Calculated properties

At the r2SCAN level, Dy3GaO6 (No. 36) shows an effective mass of holes in the c direction of 0.82 m_0, a b-axis hole effective mass of 8.7 m_0 and an a-axis hole effective mass of 12 m_0.
According to r2SCAN, La3Au4Ge4 (No. 71) has an Im ε_inter at ħω = 0.5 eV of 53, an Im ε_inter at ħω = 0.75 eV of 35, an Im ε_inter at ħω = 1 eV of 26, an Im ε_inter at ħω = 1.25 eV of 25, an Im ε_inter at ħω = 1.5 eV of 17 and an Im ε_inter at ħω = 2 eV of 17.
At the r2SCAN+rVV10 level, Nb3SI3Br4 (No. 156) shows a conduction-band effective mass parallel to the ab plane of 4.9 m_0 and a c-axis electron effective mass of 1.2 m_0.
According to r2SCAN+rVV10, Re2O4Cl5 (No. 1) has a compression modulus of 13 GPa.
According to r2SCAN, Li2PaPt2 (No. 166) has a Pa 6d contribution to N(EF) in states per eV per Pa atom of 0.88, a Pa 5f contribution to N(EF) in states per eV per Pa atom of 1.39 and a Pt 5d contribution to N(EF) in states per eV per Pt atom of 0.10.
According to r2SCAN, Sc4MgRu3 (No. 123) has a reflectivity (450 nm) of 44 %, a reflectivity (550 nm) of 46 %, a reflectivity (633 nm) of 50 % and a reflectivity (650 nm) of 50 %.
At the r2SCAN level, ordered Cu2In0.5Ga0.5 (No. 216) shows a volume per atom of 13.8 A^3/atom.
According to r2SCAN, MnAuZn2 (I4/mmm) has a density of states at the Fermi level of 0.28 per eV per atom.